Computed values

Q: What does harmonic transition-state theory on RPBE//rev-vdW-DF2 give for the reaction H2O2* → 2 OH* on Ir(111) precovered with 1.9 (MeCp) per nm² (1.61 nm² cell) (remark: no saddle was found on the path)?
A: The log10 of the rate constant of the forward reaction in s⁻¹ at 200 °C is 13.0, the log10 of the rate constant of the forward reaction in s⁻¹ at 300 °C is 13.0, the log10 of the rate constant of the forward reaction in s⁻¹ at 400 °C is 13.1 and the log10 of the backward rate constant in site⁻¹ s⁻¹ at 300 °C and unit coverages is -6.6.

Q: What does ωB97X-D3(BJ) give for the transition state of the gas-phase protolysis Co(EtCp)2 + HCl → Co(EtCp)Cl + EtCpH (doublet path, step 2 of 2; EtCpH: 1-ethylcyclopentadiene)?
A: The r(H–C) for the bond made in the reaction is 1.11 Å and the MBO(H–C) for the bond formed during the reaction is 0.84.

Q: What does RPBE-D3//r2SCAN+rVV10 give for CH4 on hydroxylated α-Al2O3(0001) (5.1 terminal OH, 5.1 bridging OH per nm²) (non-dissociative adsorption, θ = 0.73 nm⁻²) (remark: not checked against measurements)?
A: The adsorption energy E_ads (negative = exothermic) is -0.18 eV.

Task: estimate the HSE06 ΔSCF on r2SCAN+rVV10 geometries result for an F atom (bonded to C, and to Hf of the surface) of intact adsorbed CF2 on non-crystalline HfO2 carrying 6.7 OH per nm² of surface (adsorbate coverage of 0.84 per nm²) (remark: its lab check passed, but had no case like this; one small patch, and a learned potential made the glass; partly dissociated, with a bond stretched by over 18%; at best metastable, as a reacted form is lower; a bond of the surface opens).
Answer: F 1s binding energy (referenced to the vacuum level of the adsorbate-free surface, calibrated to one measured line) 689.65 eV